According to LAK on r²SCAN geometries, an O atom (bonded to 2 In, 1 Ga and 1 Zn; 2.94 Å from the defect) at an O vacancy (charge +2; the missing O was bonded to 2 In and 2 Ga; nearest metals Ga at 2.0 Å, Ga at 2.3 Å, In at 2.5 Å, In at 2.5 Å and Ga at 3.0 Å) in amorphous InGaZnO4 (cooled at 3 K/ps) (remark: such values missed their lab check; a learned potential made the glass) has a NQCC C_Q for ¹⁷O of 4.08 MHz.